* 2D heterostructure palladium disulfide/WTeSe: r2SCAN+rVV10 with HSE06 band edges conduction band offset (PdS2 relative to WTeSe) -0.0662 eV
* silicon/Ge0.9375Sn0.0625 heterojunction grown on Si0.21875Ge0.78125(001): HSE06 with spin–orbit coupling conduction band offset (Ge0.9375Sn0.0625 relative to Si) 0.685 eV, valence band offset (Si relative to Ge0.9375Sn0.0625) -0.769 eV, theoretical E_g(Si) 0.610 eV, theoretical E_g(Ge0.9375Sn0.0625) 0.525 eV
* 2D heterostructure tungsten diselenide/hafnium diselenide: r2SCAN+rVV10 with HSE06 band edges conduction band offset (WSe2 relative to HfSe2) 1.22 eV
* Pm-3m Ni3Ge(111) on Fm-3m Al(111): r2SCAN+rVV10 work of interfacial separation 3.22 J m⁻², minimum interfacial distance 2.35 Å, contact potential difference 1.00 eV